| compound | case | theory | remark | Hf 4f7/2 binding energy (referenced to the vacuum level of the adsorbate-free surface, calibrated to one measured line) [eV] |
|---|---|---|---|---|
| hydroxylated monoclinic HfO2(-111), with 2.3 terminal OH, 2.3 bridging OH and 2.3 H2O per nm² | surface Hf atom (bonded to 6 O, and to O of the adsorbate; 1.9 Å below the adsorbate-free surface's top heavy atom) beside reacted HCOOH (split into CHO2 (on Hf) and H (on O)), coverage 0.76 per nm² | r2SCAN ΔSCF on r2SCAN+rVV10 geometries | its lab check passed, but had no case like this; its calibration, in a metal, may not carry over; other products may be lower; less sure for a transition metal in a compound | 21.09 |